Computed values

CuY2Se(1 0 0) in Cmcm, no. 63, 15.4 Å thick; hybrid DFT (HSE06); E_vac − E_F: 2.87 eV
MoTa2Ti6(11-20) in P-3, no. 147, 15.7 Å thick; rev-vdW-DF2; E_vac − E_F: 3.63 eV
NiScMg, (001) thin film, thickness: approx. 8 Å, indexing: ordered cell; DFT (r2SCAN); E_vac − E_F: 3.66 eV
Al3GaLa(1 0 0) in I4mm, no. 107, 10.6 Å thick; DFT (PBEsol); E_vac − E_F: 3.82 eV
Ti2Al3 in P4/m, (110) surface, 17.7 Å film; DFT (PBEsol); E_vac − E_F: 3.82 eV
CaFePN in P4/nmm, (100) surface, 3.6 Å film; DFT (PBEsol); E_vac − E_F: 3.53 eV
Au3Pd4(0 1 0) in Immm, no. 71, 7.9 Å thick; DFT (r2SCAN); E_vac − E_F: 5.18 eV
Pd3Ta(0 0 1) in Pmmn, no. 59, 14.5 Å thick; DFT (PBEsol); E_vac − E_F: 4.90 eV